DFT results

Compound & Symmetry & System & Functional & Result \\
\hline
Al$_{2}$BiSb & P$\bar{4}$m2 & - & r²SCAN & calculated bandgap 1.0 eV \\
Al$_{6}$CuTa & P4/mmm & - & r²SCAN & average volume per atom 15 Å³ per atom \\
MoPdZr$_{2}$ & P4/mmm & - & GGA-PBEsol & lowest Γ-point phonon frequency excluding acoustic modes (imaginary reported as negative) 96.92 cm⁻¹ \\
BCu6Sn2 & Fm-3m & - & HSE & average volume per atom 14 Å³ per atom \\
Li$_{2}$N$_{2}$Ti & P$\bar{3}$m1 & - & r²SCAN & calculated bandgap 1.2 eV \\
Br$_{4}$CdLi$_{2}$ & P$\bar{4}$2m & - & PBEsol+U+D3(BJ)-ATM & bulk elastic modulus 18 GPa \\
A15 CoV$_{3}$ & - & - & TM & electronic density of states near the Fermi level (within about 0.2 eV) 0.745 states/eV per atom \\
As$_{2}$Hg$_{3}$In$_{3}$PSe$_{3}$ & Cm & +1.5% biaxial strain in the (010) plane & GGA-PBEsol & average volume per atom 28 Å³ per atom \\